tetragonal HfO2, hafnium-site aluminum by DD-RSH-CAM -> off-center distance of the Al dopant, charge state +1 0.30 Å